compound	space group	system	theory	result
BaZnAsF	P4/nmm	zinc on the barium site (Zn_Ba)	r²SCAN with HSE06 band edges	(0/-) charge transition level above the VBM 0.83 eV; (0/-) charge transition level below the CBM 0.17 eV; (-/2-) charge transition level above the VBM 0.93 eV; (-/2-) charge transition level below the CBM 0.07 eV
W10O29	P2/m	(100) surface, ending in O over O and O	DFT (r2SCAN)	work function φ 7.02 eV